phosphorus at the Σ3 (111) coherent twin boundary with a [11̄0] tilt axis in fcc iridium, substituting for Ir, 5.21 solute atoms per nm²; r²SCAN; minimum P-Ir distance 2.40 angstrom; Bader charge on the phosphorus solute 0.14 e; normal expansion relative to the clean grain boundary -0.03 angstrom